Calculated properties

1. VOF3 in Pca21: r2SCAN+rVV10 O quadrupolar coupling constant C_Q (absolute value) 2.58 MHz, max. NQR freq. (O) 0.718 MHz
2. Sr5Ga2Sb in I4/mcm, no. 140: r²SCAN Sb quadrupolar coupling constant C_Q (absolute value) 39.7 MHz, max. NQR freq. (Sb) 11.9 MHz
3. Cs4OsO4 in I4/m, no. 87: r²SCAN O quadrupolar coupling constant C_Q (absolute value) 1.22 MHz, max. NQR freq. (O) 0.323 MHz
4. Ti8GeSb2 in C2/m, no. 12: r²SCAN Sb quadrupolar coupling constant C_Q (absolute value) 55.2 MHz, max. NQR freq. (Sb) 15.3 MHz